Simulation summary

compound; symmetry; system; functional; remark; result
AgZnCdTlS4; I-4; -; DFT (PBEsol); -; "S-wave velocity of the polycrystalline material 1.844 km s⁻¹; ΘD (elastic) 216.6 K"
(101) CaCo4LaP4 surface; No. 123; 7.1 Å thick; DFT (PBEsol); -; surface energy σ 1.34 J m-2
(10-11) BaCa2Mg2Sn2 surface; No. 166; 13.0 Å thick; mBEEF; -; electronic DOS in a window of about ±0.2 eV centered on the Fermi energy 0.480 states/eV per atom
(110) Au3NiPd2Sn6 surface; No. 12; 12.1 Å thick; DFT-LDA; -; electronic DOS in a window of about ±0.2 eV centered on the Fermi energy 0.520 states/eV per atom
Ca2Cu2Sn; No. 15; -; r2SCAN meta-GGA; -; formation energy -0.39 eV atom⁻¹
(010) Hf3In2PdPt2Zn surface; No. 38; 12.9 Å thick; HSE06 hybrid DFT; doubtful: it includes the strain energy of another functional's geometry; surface energy σ 1.86 J m-2
Hf7NbIn4; Cm; -; r2SCAN meta-GGA; doubtful: the cell and its end members may not have kept one structure; formation energy referenced to the Cmcm phases of Nb2In and Hf2In -0.584 meV per atom
Au2CuSnTe4; I-42m; neutral Au-on-Sn antisite, 32-atom cell; r2SCAN meta-GGA; -; electronic DOS in a window of about ±0.4 eV centered on the Fermi energy 0.459 states/eV per atom
(100) NbPd8 surface; No. 139; 8.2 Å thick; HSE06 hybrid DFT; -; electronic DOS in a window of about ±0.2 eV centered on the Fermi energy 0.588 states/eV per atom
CuRu4Ta3; No. 47; neutral Ru vacancy (next to 6 Ru and 8 Ta), supercell size: 32 atoms; HSE06 hybrid DFT; -; electronic DOS in a window of about ±0.4 eV centered on the Fermi energy 0.231 states/eV per atom
ordered In0.5Ga0.125Al0.375Sb; No. 160; In-site Pb (site 1 of 2), sublattice concentration 1/8; GAM; doubtful: it includes the strain energy of another functional's geometry; substitutional energy 0.72 eV
BaCuF6Ni; No. 5; -; HSE06 hybrid DFT; -; calculated band-gap energy 4.21 eV